When polar orthorhombic (Pca21) ZrO2 with Y on 6.25% of the cation sites, Ge on 3.12% of the cation sites and compensating vacancies on 1.56% of the O sites (stress-free, one quasi-random Zr29Y2GeO63 cell, single domain, axis 1 the long one and 3 along the polarization as counted from fluorite) is calculated with HSE06 (remark: not checked against measurements; functionals disagree widely), the piezoelectric charge coefficient (d33) is -0.3 pm/V and the d33,f piezo coefficient of a clamped thin film (c-axis direction) is -1.83 pm/V.
We ran LDA on polar orthorhombic (Pca21) Hf0.5Zr0.5O2 with Si on 9.38% of the cation sites (stress-free, one quasi-random Zr15Hf14Si3O64 cell, single domain, axis 1 the long one and 3 along the polarization as counted from fluorite) (remark: not checked against measurements; uncertain, as one strain is very soft; functionals disagree widely) and found that its piezoelectric charge coefficient (d33) is -3.4 pm/V.
We ran r2SCAN+rVV10 on aluminum-doped Hf0.75Zr0.25O2 in the polar Pca2_1 phase, Al on 12.5% of cation sites with compensating V_O on 3.12% of O sites (zero external stress, one Hf21Zr7Al4O62 SQS supercell, one domain, index 1 for the long axis and 3 for the polar axis, pointing along P relative to fluorite) (remark: not checked against measurements; uncertain, as one strain is very soft) and found that its piezoelectric charge coefficient (d33) is -5.6 pm/V, its piezoelectric charge coefficient (d31) is -6.4 pm/V, its piezoelectric charge coefficient (d32) is -0.4 pm/V, its piezoelectric charge coefficient (d15) is -3.6 pm/V and its piezoelectric charge coefficient (d24) is 6.4 pm/V.
When polar orthorhombic (Pca21) Hf0.5Zr0.5O2 with Zn on 6.25% of the cation sites and compensating vacancies on 3.12% of the O sites (stress-free, one quasi-random Hf15Zr15Zn2O62 cell, single domain, axis 1 the long one and 3 along the polarization as counted from fluorite) is calculated with PBEsol (remark: not checked against measurements), the piezoelectric charge coefficient (d33) is -1.2 pm/V, the piezoelectric charge coefficient (d31) is -1.4 pm/V, the piezoelectric charge coefficient (d32) is -2.5 pm/V, the piezoelectric charge coefficient (d15) is -0.1 pm/V, the piezoelectric charge coefficient (d24) is 10.8 pm/V and the d33,f piezo coefficient of a clamped thin film (c-axis direction) is -2.43 pm/V.